First-principles data

At the PET-MAD-S 1.6 (machine-learned potential) level, the (11-20) surface of Cd5STe4 [#160] (6.9 Å film) shows a surface formation energy of 0.30 J m-2.
According to PBE, the (11-20) surface of AgAl [#166] (8.7 Å film) has a WF of 4.38 eV.
According to PBEsol, the (010) surface of TiSiN2O [#9] (8.7 Å film) has an ionization energy of 5.14 eV.
At the PBEsol+U level, Ag replacing Hg in HgMnO3 [#221] (25% Ag) (remark: doubtful) shows a density of states within about 0.4 eV of the Fermi energy of 0.503 states/eV per atom and a degree of spin polarisation around EF of 44.50 %.
At the PBE level, a neutral Al antisite on the In site (site 1 of 2) in In2Al3P5 [#8] (30-atom cell, from the pure elements) (remark: doubtful: it includes the strain energy of another functional's geometry) shows an E_form of -1.17 eV.
According to PET-OMat-S (machine-learned potential), HfZr4N5 [#87] has a K0 of 240 GPa.
At the PBE level, the (010) surface of HfZrTiN3 [#44] (6.7 Å film) shows a density of states within about 0.2 eV of the Fermi energy of 0.341 states/eV per atom.
According to PBEsol, NiCuAl2 [#123] has a cell length a of 2.894 Å, a c-axis lattice parameter of 5.884 Å, a D_calc of 5.936 g/cm^3, an average nearest-neighbor distance ⟨dNN⟩ of 2.502 Å and a smallest interatomic separation of 2.482 Å.
At the PBE level, Ge4TeS3 [#221] shows a D_calc of 4.816 g/cm^3, an average nearest-neighbor distance ⟨dNN⟩ of 2.809 Å, a cell length a of 5.618 Å, a mean S–neighbor distance (6 nearest neighbors) of 2.809 Å and a mean Te–neighbor distance (6 nearest neighbors) of 2.809 Å.
At the HSE06@PBE level, the (010) surface of Li2TaNbO6 [#38] (13.1 Å film) shows a calculated band gap of 5.40 eV.
According to PBE, TaWMo2P4 [#38] (remark: doubtful: it includes the strain energy of another functional's geometry) has a formation energy from the elements of -0.66 eV atom⁻¹.
According to PBE0, a neutral Ga vacancy in In3GaN4 [#156] (32-atom cell) has a calculated largest gap near EF of 1.716 eV, a calculated energy gap between occupied and unoccupied states of 1.716 eV, a net spin magnetization integrated over the cell of 3 μ_B and a maximum local spin moment of 0.587 μ_B.